Task: estimate the DFT-PBEsol result for the (010) surface of Cd2HgSTe2 [Imm2] (6.7 Å film).
Answer: CBM depth below vacuum 4.13 eV

Q: What does HSE06@PBE give for the (11-20) surface plane of ordered CdS0.5Se0.5 [No. 156] (4.3-Å-thick slab)?
A: The CBM depth below vacuum is 3.61 eV.